compound & theory & calculated maximum gap around the Fermi energy [eV] & calculated ε(lowest unoccupied) − ε(highest occupied) [eV] & measured \\
\hline
A-type yttrium oxide & HSE06 & 5.750 & 5.750 & Y2O3 (Ia-3): band gap 5.6 eV (approximate) \\